{"compound": "PtSi2", "space_group": "Pnnm", "method": "PBEsol + spin-orbit coupling", "electrical resistivity at 300 K [uOhm cm]": 27}
{"compound": "InNbO4", "space_group": "No. 30", "system": "hole transport", "method": "HSE06 + spin-orbit coupling", "peak thermoelectric power factor per relaxation time at 300 K [×10¹⁰ W/(m K² s)]": 16, "peak thermoelectric power factor per relaxation time at 600 K [×10¹⁰ W/(m K² s)]": 29, "peak thermoelectric power factor per relaxation time at 900 K [×10¹⁰ W/(m K² s)]": 37}
{"compound": "brannerite-type CdV2O6", "space_group": "C2/m", "system": "at 600 K", "method": "r2SCAN", "frequency at which the normalised accumulated lattice thermal conductivity for 100 nm crystallites reaches 50% [1/cm]": 144, "frequency at which the normalised accumulated lattice thermal conductivity for 100 nm crystallites reaches 90% [1/cm]": 688}
{"compound": "Se2SrTe", "space_group": "No. 6", "method": "r²SCAN+rVV10 and r²SCAN", "k²_max (thickness-shear mode) [%]": 10.6, "highest e_31,f under substrate clamping [C m⁻²]": 1.11, "energy-harvesting figure of merit FOM_max [GPa]": 3.4}
{"compound": "Ca2Cl2NiO10Te4", "space_group": "No. 2", "method": "r²SCAN+U", "frequency of the highest phonon mode [1/cm]": 823, "frequency of the highest longitudinal optical (LO) mode at the Γ point [1/cm]": 823, "average phonon frequency [1/cm]": 310, "Debye temperature from the mean phonon frequency [K]": 594, "width of the largest phonon bandgap [1/cm]": 50, "vibrational zero-point energy [meV atom⁻¹]": 57.6}
{"compound": "Ca2MgO6Pt", "space_group": "No. 14", "system": "at 600 K", "method": "r2SCAN", "ω at 50% κ_ph accumulation [1/cm]": 73, "ω at 90% κ_ph accumulation [1/cm]": 177}
{"compound": "Ca6O8Pt", "space_group": "No. 225", "method": "r2SCAN", "vibrational free energy at 50 K [meV atom⁻¹]": 59, "vibrational free energy at 100 K [meV atom⁻¹]": 58, "vibrational free energy at 200 K [meV atom⁻¹]": 50, "vibrational free energy at 298 K [meV atom⁻¹]": 34, "vibrational free energy at 600 K [meV atom⁻¹]": -54, "vibrational free energy at 1000 K [meV atom⁻¹]": -226}
{"compound": "AsCa2NZn", "space_group": "No. 11", "system": "conduction electrons", "method": "r²SCAN + spin-orbit coupling", "remark": "The undoped crystal's own electrons and holes change the coefficient by 10 μV/K or more up to 10¹⁸ per cm³ at 900 K, and the second set's often at heavier doping and lower temperature too. Those values hang on the gap, and on giving electrons and holes the same relaxation time. r2SCAN usually makes a gap too narrow. HSE06 gives these bands a gap of 1.45 eV", "peak thermoelectric power factor per relaxation time at 300 K [×10¹⁰ W/(m K² s)]": 19, "peak thermoelectric power factor per relaxation time at 600 K [×10¹⁰ W/(m K² s)]": 40, "peak thermoelectric power factor per relaxation time at 900 K [×10¹⁰ W/(m K² s)]": 55}